Calculated properties

formula & symmetry & method & result \\
\hline
monoclinic Tm$_2$Te$_4$O$_{11}$ & C2/c & r²SCAN & electron effective mass along the b axis 2.0 m_0; effective mass of electrons at an angle of 3° to the crystallographic c axis 2.0 m_0; conduction-band effective mass 3° off the bc-plane normal 3.8 m_0 \\
monoclinic KCuTiS$_3$ (potassium copper titanium sulfide) & P2$_1$/m & r²SCAN & mean atoms-in-molecules (AIM) charge on K 0.83 e; mean atoms-in-molecules (AIM) charge on Cu 0.46 e; mean atoms-in-molecules (AIM) charge on Ti 1.86 e; mean atoms-in-molecules (AIM) charge on S -1.05 e \\
orthorhombic Gd-Pd compound GdPd & Cmcm & r²SCAN & real dielectric function ε$_1$(633 nm) 0.52; imaginary part of the dielectric function at 633 nm 16 \\
orthorhombic Eu-Ga compound Eu$_3$Ga$_8$ & Immm & r²SCAN & 44 component of the elastic stiffness tensor in Voigt notation 37.2 GPa; 55 component of the elastic stiffness tensor in Voigt notation 45.0 GPa; 66 component of the elastic stiffness tensor in Voigt notation 37.9 GPa \\
orthorhombic BaSr$_2$Ga$_2$Si$_2$ (barium strontium gallium silicide) & Immm & r²SCAN & bulk modulus K 46 GPa \\
tetragonal BaZrSe$_2$S & P4/mmm & r2SCAN + spin-orbit coupling & band gap E$_g$ including spin-orbit coupling (r2SCAN) 0.41 eV \\
rhombohedral Sc-Ag-In-Ga compound Sc$_4$Ag$_2$InGa & R$\bar{3}$m & r²SCAN & interband imaginary permittivity ε″ at 3 eV 9.8; interband imaginary permittivity ε″ at 5 eV 7.5 \\
monoclinic Y-Cu-Ag compound Y$_3$Cu$_2$Ag$_4$ & C2/m & r²SCAN & 44 component of the elastic stiffness tensor in Voigt notation 21.1 GPa; 55 component of the elastic stiffness tensor in Voigt notation 21.2 GPa; 66 component of the elastic stiffness tensor in Voigt notation 20.7 GPa; 15 component of the elastic stiffness tensor in Voigt notation -14.6 GPa; 25 component of the elastic stiffness tensor in Voigt notation -27.1 GPa; 35 component of the elastic stiffness tensor in Voigt notation -9.1 GPa \\